Computed values

We ran r2SCANh on tetragonal FeCaO4 (space group I41/a, #88) and found that its calculated Eg (direct) is 2.573 eV and its largest local magnetic moment (spin contribution) is 1.399 μ_B.
When cubic InCoMn2 (space group F-43m, #216) is calculated with mBEEF (remark: not the ground state), the atomic volume is 14.7 Å³ per atom.
When monoclinic Sn2CuAs3 (space group Cc, #9) is calculated with r2SCAN+SOC, the atomic volume is 25.6 Å³ per atom.
When monoclinic SnHgAg2S2Te2 (space group C2, #5) is calculated with HSE06, the calculated energy gap is 0.60 eV.
When tetragonal Ti2As (space group I4/mmm, #139) is calculated with PBEsol, the electronic DOS in a window of about ±0.2 eV centered on the Fermi energy is 0.686 states/eV per atom.
We ran r2SCAN on RhIn2 (space group Cmc21) (-3% uniaxial strain along [001]) and found that its electronic DOS in a window of about ±0.2 eV centered on the Fermi energy is 0.433 states/eV per atom, its strain energy per atom is 3.844 meV/atom and its axial stress under uniaxial loading (tensile positive) is -1.816 GPa.
When tetragonal Zr2N (space group P42/mnm, #136) is calculated with rev-vdW-DF2, the formation enthalpy is -1.43 eV per atom.
We ran PBEsol on monoclinic Sb3AlN3As (space group Pm, #6) and found that its formation enthalpy is 0.02 eV per atom.